Formula & Symmetry & System & Theory & Remark & Surface energy per unit area [J m-2] \\
\hline
Ti$_{3}$GaC & P4/mbm & (100) slab, t$_{film}$ = 11.6 Å & r2SCAN & - & 2.36 \\
aluminium arsenide & - & (110) slab, t$_{film}$ = 12.1 Å & PET-OMAD-S (machine-learned potential) & - & 0.78 \\
lithium cadmium borate & P$\bar{1}$ & (001) slab, t$_{film}$ = 16.5 Å & r2SCAN & - & 0.40 \\
CaZn$_{3}$Ge$_{2}$ & C2/m & (100) slab, t$_{film}$ = 7.2 Å & HSE06 & doubtful: it includes the strain energy of another functional's geometry & 0.81 \\
Cs$_{2}$MgCl$_{4}$ & I4/mmm & (100) slab, t$_{film}$ = 10.1 Å & LDA & - & 0.31 \\
LaPdGeP & P4/nmm & (100) slab, t$_{film}$ = 6.2 Å & PET-OMat-S (machine-learned potential) & - & 1.10 \\
Sc$_{4}$NiCu$_{3}$ & P4/mmm & (110) slab, t$_{film}$ = 9.0 Å & r2SCAN & - & 1.38 \\
K$_{2}$Mg$_{2}$Si$_{2}$O$_{7}$ & P$\bar{3}$1m & (10$\bar{1}$0) slab, t$_{film}$ = 13.2 Å & r2SCAN+rVV10 & - & 1.00 \\